First-principles data

a-HfO$_2$ (6.7 OH/nm²), reaction O-H* + HfCl4 → O-HfCl3* + HCl at a full inhibitor layer of 1,3-dimethylimidazol-2-ylidene (bound by IMe + H* → C5H9N2*; 0.8 per nm²), A = 1.19 nm² per cell by optB88-vdW//r²SCAN+rVV10 (remark: not checked against measurements; one patch of a glass that a learned potential made) → ΔE$_{rxn}$ (separated reactants → separated products) -1.28 eV
bare W(110), reaction MoF6 → MoF5* + F* at a full inhibitor layer of butanethiol (bound by BuSH → C4H9S* + ½ H2; 6.1 per nm²), less one molecule per cell,, 1.48 nm² cell, gas at 10 Pa by transition-state theory on rev-vdW-DF2//r²SCAN+rVV10 (remark: not checked against measurements; an unconfirmed saddle; the inhibitors move aside, over an unknown barrier; the product can fall back, so it assumes a further step that takes 1 s; the reference layer relaxed to a lower form; with estimated vibrations) → log10 of the net turnover frequency in s⁻¹ at 250 °C, neglecting competing reactions 4.2, log10 of the net turnover frequency in s⁻¹ at 400 °C, neglecting competing reactions 4.1, log10 of the net turnover frequency in s⁻¹ at 550 °C, neglecting competing reactions 3.7
clean TiN(100) surface, bis(acetylacetonato)dioxomolybdenum adsorbed on a full inhibitor layer of aniline (bound by aniline → C6H6N* + ½ H2; 4.5 per nm²), less one molecule per cell,, 1.78 nm² periodic slab, gas held at 10 Pa by transition-state theory on r²SCAN+rVV10 (remark: not checked against measurements; it binds more strongly between the inhibitors; its electronic state is in doubt; rates may be too high at low temperature; with estimated vibrations) → log10 of the equilibrium fractional coverage by the intact molecule at 250 °C, ignoring reactions -6.7
a-SiO$_2$ (4.1 OH/nm²), bis(N,N'-diisopropylacetamidinato)cobalt adsorbed, A = 1.45 nm² per cell by transition-state theory on r²SCAN+rVV10 (remark: not checked against measurements; one patch of a glass that a learned potential made; the slab has a lower form) → molecular desorption activation energy from the local Arrhenius slope at 250 °C 1.41 eV, log10 of the prefactor of molecular desorption in s⁻¹ at 250 °C 21.1, common logarithm of k$_{des}$ in s⁻¹ for the molecularly adsorbed species leaving intact at 150 °C 4.3, common logarithm of k$_{des}$ in s⁻¹ for the molecularly adsorbed species leaving intact at 250 °C 7.5, common logarithm of k$_{des}$ in s⁻¹ for the molecularly adsorbed species leaving intact at 350 °C 9.7, common logarithm of k$_{des}$ in s⁻¹ for the molecularly adsorbed species leaving intact at 450 °C 11.2
pristine Ru(10$\bar{1}$0), reaction MoO2Cl2 → MoO2Cl* + Cl* at a full inhibitor layer of aniline (bound by aniline → C6H6N* + ½ H2; 3.3 per nm²), less one molecule per cell,, A = 0.92 nm² per cell by rev-vdW-DF2//r²SCAN+rVV10 (remark: not checked against measurements; from a constrained structure, not a true saddle; its electronic state is in doubt; r2SCAN+rVV10's magnetism here may be an artefact) → TS energy relative to separated reactants -1.63 eV, transition-state energy relative to the adsorbed state 0.48 eV
pristine Cu(111), reaction C6H5S* + H2O → PhSH + OH* at a full inhibitor layer of benzenethiol (bound by PhSH → C6H5S* + ½ H2; 5.4 per nm²), A = 1.48 nm² per cell by r²SCAN+rVV10 (remark: this method missed its lab check on layers' densities and losses) → TS energy relative to separated reactants 0.69 eV, reaction energy from the separated reactants to the adsorbed products 0.58 eV, ΔE$_{rxn}$ (separated reactants → separated products) 0.98 eV, energy cost of desorbing the volatile by-product 0.40 eV